At the r2SCAN level, NaLiMg3Sn2 (space group C2/m) shows a mean atomic volume of 23.6 Å³ per atom.